Calculated properties

Q: What does r2SCAN give for the carbon–carbon complex (Cᵢ–Cᵢ) in 4H-silicon carbide (4H polytype, charge 0, Cs symmetry, local vibrational mode: the 4th highest of 7, mostly of atoms other than the defect's C and C) (remark: may lie within the host's longitudinal optical band)?
A: The Δω_harm (¹²C→¹³C, one C at 1.44 Å from defect C) is -21.8 cm⁻¹.

Q: What does r2SCAN give for the fluorine–carbon complex (Fᵢ–Cᵢ) in diamond cubic silicon (charge 0, Cs symmetry, local vibrational mode: the highest of 3)?
A: The ¹²C→¹³C isotope shift of the harmonic frequency for the defect's C atom is -27.5 cm⁻¹ and the harmonic frequency shift on substituting ³⁰Si for ²⁸Si at a neighboring site 1.65 Å from the defect F atom is -3.8 cm⁻¹.